{"formula": "product-side complex in the gas-phase protolytic ligand exchange HfF4 + HBr → HfBrF3 + HF", "case": "spin singlet", "xc": "PW6B95-D3(BJ)//ωB97X-D3(BJ)", "remark": "not checked against measurements", "H(298 K) − ΣH(free reactants, 298 K) [kJ/mol]": -12.7}
{"formula": "reactant complex of the gas-phase protolysis Pt(MeCp)(CH3)(OH)2 + H2O → Pt(MeCp)(OH)3 + CH4", "case": "spin singlet", "xc": "PW6B95-D3(BJ)//ωB97X-D3(BJ)", "remark": "not checked against measurements", "H(298 K) − ΣH(free reactants, 298 K) [kJ/mol]": -43.6}
{"formula": "the reactant complex of the gas-phase oxidative addition Pt(CH3)2(cod) + HBr → PtH(CH3)2(cod)Br", "case": "singlet; cod: 1,5-cyclooctadiene", "xc": "r²SCAN-D4//ωB97X-D3(BJ)", "remark": "not checked against measurements", "H(298 K) − ΣH(free reactants, 298 K) [kJ/mol]": -38.3}
{"formula": "entrance-channel complex of the gas-phase Pt(CH3)2(CO)2 + O → Pt(CH2)(CH3)(CO)2 + OH abstraction", "case": "triplet state", "xc": "PW6B95-D3(BJ)//ωB97X-D3(BJ)", "remark": "not checked against measurements", "H(298 K) − ΣH(free reactants, 298 K) [kJ/mol]": -43.8}
{"formula": "product complex in the MoCl3 + SiCl4 abstraction channel of the gas-phase MoCl4 + SiCl3 reaction", "case": "2S + 1 = 4", "xc": "r²SCAN-D4//ωB97X-D3(BJ)", "remark": "not checked against measurements", "H(298 K) − ΣH(free reactants, 298 K) [kJ/mol]": -101.1}
{"formula": "initial complex of InF3 with Ga(CH3)3 on the gas-phase ligand-exchange pathway to In(CH3)F2 + Ga(CH3)2F", "case": "spin singlet", "xc": "r²SCAN-D4//ωB97X-D3(BJ)", "remark": "not checked against measurements", "H(298 K) − ΣH(free reactants, 298 K) [kJ/mol]": -68.8}
{"formula": "the product complex of the gas-phase protolysis MnCp2 + CH3C(O)OH → Mn(CH3C(O)O)Cp + CpH", "case": "sextet", "xc": "PW6B95-D3(BJ)//ωB97X-D3(BJ)", "remark": "not checked against measurements; a ground state's spin is unsure", "H(298 K) − ΣH(free reactants, 298 K) [kJ/mol]": -67.4}
{"formula": "product complex of the gas-phase protolysis Pt(MeCp)(CH3)3 + CH3C(O)OH → Pt(CH3C(O)O)(CH3)3 + MeCpH", "case": "singlet; MeCpH: 1-methylcyclopentadiene", "xc": "ωB97M-V//ωB97X-D3(BJ)", "remark": "not checked against measurements", "H(298 K) − ΣH(free reactants, 298 K) [kJ/mol]": -31.3}
{"formula": "product complex of the gas-phase protolysis MnCp2 + CH3OH → Mn(CH3O)Cp + CpH", "case": "sextet", "xc": "PW6B95-D3(BJ)//ωB97X-D3(BJ)", "remark": "not checked against measurements; a ground state's spin is unsure", "H(298 K) − ΣH(free reactants, 298 K) [kJ/mol]": 14.0}
{"formula": "product complex of the gas-phase protolysis Rh(C2H4)2Cp + CH3CH2OH → Rh(CH3CH2O)(C2H4)2 + CpH", "case": "spin singlet", "xc": "r²SCAN-D4//ωB97X-D3(BJ)", "remark": "not checked against measurements", "H(298 K) − ΣH(free reactants, 298 K) [kJ/mol]": 79.4}
{"formula": "pre-reaction complex of the gas-phase reaction MoO2Br2 + Si(NH2)3 → MoOBr2 + Si(O)(NH2)3", "case": "doublet; second reactant: a molecular model of a K centre, which is a threefold Si with an unpaired electron; surface modeled: silicon nitride", "xc": "PW6B95-D3(BJ)//ωB97X-D3(BJ)", "remark": "not checked against measurements", "H(298 K) − ΣH(free reactants, 298 K) [kJ/mol]": -110.3}
{"formula": "product complex of the gas-phase silylation NiCp(NO) + SiH4 → Ni(SiH3)(NO) + CpH", "case": "spin singlet", "xc": "ωB97M-V//ωB97X-D3(BJ)", "remark": "not checked against measurements; spin-contaminated", "H(298 K) − ΣH(free reactants, 298 K) [kJ/mol]": 80.3}
{"formula": "product-side complex in the gas-phase protolytic ligand exchange WOCl3F + HCl → WOCl4 + HF", "case": "spin singlet", "xc": "PW6B95-D3(BJ)//ωB97X-D3(BJ)", "remark": "not checked against measurements", "H(298 K) − ΣH(free reactants, 298 K) [kJ/mol]": -7.9}
{"formula": "reactant-side complex (gas-phase protolysis, Al(CH3)Cl2 + HCl → AlCl3 + CH4)", "case": "spin singlet", "xc": "PW6B95-D3(BJ)//ωB97X-D3(BJ)", "remark": "not checked against measurements", "H(298 K) − ΣH(free reactants, 298 K) [kJ/mol]": -29.6}
{"formula": "reactant-side complex (gas-phase protolysis, Ga(C2H5)(OH)2 + H2O → Ga(OH)3 + C2H6)", "case": "spin singlet", "xc": "ωB97M-V//ωB97X-D3(BJ)", "remark": "not checked against measurements", "H(298 K) − ΣH(free reactants, 298 K) [kJ/mol]": -58.4}
{"formula": "product complex of the gas-phase ligand exchange Ru(Me-amd)2(CO)2 + SiH2I2 → Ru(Me-amd)I(CO)2 + SiH2IN(C(CH3)(NCH3))(CH3)", "case": "singlet; Me-amd: N,N'-dimethylacetamidinate", "xc": "ωB97M-V//ωB97X-D3(BJ)", "remark": "not checked against measurements", "H(298 K) − ΣH(free reactants, 298 K) [kJ/mol]": -127.9}
{"formula": "product adduct in the gas-phase ligand-exchange reaction of Nb(CH3)3Cl2 with Zn(C2H5)2 to give Nb(C2H5)(CH3)2Cl2 and Zn(C2H5)(CH3)", "case": "spin singlet", "xc": "PW6B95-D3(BJ)//ωB97X-D3(BJ)", "remark": "not checked against measurements", "H(298 K) − ΣH(free reactants, 298 K) [kJ/mol]": -36.8}
{"formula": "product complex of the gas-phase ligand exchange Cu(acac)2 + Al(CH3)3 → Cu(acac)(CH3) + Al(acac)(CH3)2", "case": "doublet; acac: acetylacetonate", "xc": "ωB97M-V//ωB97X-D3(BJ)", "remark": "not checked against measurements", "H(298 K) − ΣH(free reactants, 298 K) [kJ/mol]": -148.0}
{"formula": "the reactant complex of the gas-phase protolysis MoI4 + (CH3)2NNH2 → Mo(CH3N(CH3)NH)I3 + HI", "case": "triplet", "xc": "ωB97M-V//ωB97X-D3(BJ)", "remark": "not checked against measurements", "H(298 K) − ΣH(free reactants, 298 K) [kJ/mol]": -95.7}
{"formula": "gas-phase O + Zn(C2H5)2 abstraction product complex before dissociation into Zn(CH3CH)(C2H5) and OH", "case": "triplet state", "xc": "PW6B95-D3(BJ)//ωB97X-D3(BJ)", "remark": "not checked against measurements", "H(298 K) − ΣH(free reactants, 298 K) [kJ/mol]": -198.6}
{"formula": "the reactant complex of the gas-phase protolysis Cu(iPr-amd) + HN(CH3)2 → Cu(N(CH3)2) + HiPr-amd", "case": "singlet; HiPr-amd: N,N'-diisopropylacetamidine, iPr-amd: N,N'-diisopropylacetamidinate", "xc": "PBE0-D3(BJ)//ωB97X-D3(BJ)", "remark": "not checked against measurements", "H(298 K) − ΣH(free reactants, 298 K) [kJ/mol]": -130.1}
{"formula": "the reactant complex of the gas-phase ligand exchange GaF3 + SiH(CH3)3 → GaHF2 + SiF(CH3)3", "case": "singlet", "xc": "ωB97M-V//ωB97X-D3(BJ)", "remark": "not checked against measurements", "H(298 K) − ΣH(free reactants, 298 K) [kJ/mol]": -67.2}
{"formula": "the product complex of the gas-phase protolysis Pt(MeCp)(CH3)3 + CH3CH2OH → Pt(CH3CH2O)(CH3)3 + MeCpH", "case": "singlet; MeCpH: 1-methylcyclopentadiene", "xc": "PW6B95-D3(BJ)//ωB97X-D3(BJ)", "remark": "not checked against measurements", "H(298 K) − ΣH(free reactants, 298 K) [kJ/mol]": 73.4}
{"formula": "reactant complex of the gas-phase abstraction Ir(Me-amd)(CO)2 + NH2 → Ir(CH3NC(CH2)NCH3)(CO)2 + NH3", "case": "doublet; Me-amd: N,N'-dimethylacetamidinate", "xc": "PW6B95-D3(BJ)//ωB97X-D3(BJ)", "remark": "not checked against measurements", "H(298 K) − ΣH(free reactants, 298 K) [kJ/mol]": -17.0}